[r2SCAN meta-GGA] HfAsSe [#71]: formation energy = -1.2 eV/atom
[r2SCAN+rVV10] thallium tin trichloride [#148]: formation energy = -1.2 eV/atom
[r2SCAN+rVV10] C7H7N3 [Pca21]: formation energy = 0.0 eV/atom
[r2SCAN meta-GGA] Ba6CeO8 (barium cerium oxide) [#225]: formation energy = -3.0 eV/atom
[r2SCAN meta-GGA] BaCeSn2S6 (barium cerium tin sulfide) [#26]: formation energy = -1.4 eV/atom
[r2SCAN meta-GGA] intermetallic Ca2Au9Sn [#166]: formation energy = -0.4 eV/atom
[r2SCAN meta-GGA] Zr4CoNiSb2 (zirconium cobalt nickel antimonide) [#6]: formation energy = -0.6 eV/atom
[r2SCAN meta-GGA] Ba8Ag2Au [C2/m]: formation energy = -0.2 eV/atom
[r2SCAN meta-GGA] Tl2PdF6 (thallium palladium fluoride) [#164]: formation energy = -1.8 eV/atom
[r2SCAN+rVV10] Ag3TiTe4 [P-43m]: formation energy = -0.3 eV/atom
[r2SCAN+rVV10] AuSnAs [C2]: formation energy = -0.1 eV/atom
[r2SCAN+U] RbNpV2O8 [C2/m]: formation energy = -2.6 eV/atom